Calculated properties

r²SCAN on HSE06 geometries gives Ga on Al's site next to a vacancy of Al in wurtzite AlN (P63mc) (charge -1, spin 1, about C1 symmetry, nucleus: Al with 4 N at 1.87 to 1.89 Å, 1.87 Å from the atom with the most spin) (remark: the isotropic part lacks core polarization) an isotropic component of the aluminum-27 hyperfine interaction of -14.0 MHz and a ²⁷Al anisotropic hyperfine constant b (A∥ = a + 2b) of 0.44 MHz. PBEsol on HSE06 geometries predicts that a substitutional osmium impurity at the aluminum site (OsAl) in α-Al2O3 (R-3c) (charge +1, spin 1, about C1 symmetry, nucleus: Al with 6 O at 1.83 to 2.00 Å, 2.87 Å from the atom with the most spin) (remark: not fully relaxed; the isotropic part lacks core polarization) has an isotropic component of the aluminum-27 hyperfine interaction of 12.0 MHz and a ²⁷Al anisotropic hyperfine constant b (A∥ = a + 2b) of 1.01 MHz.